We ran r2SCAN meta-GGA on Si on an Al site at the Σ3 (112)[1-10] symmetric tilt grain boundary of L1_2-ordered Al3Sc (most favorable segregation site, 1 solute per 1.64 nm²) and found that its nearest Sc neighbor distance of the Si solute is 2.69 angstrom, its nearest Al neighbor distance of the Si solute is 2.70 angstrom, its net Bader charge of the Si solute is -2.03 e and its V_Vor(Si solute) is 16.8 Å3.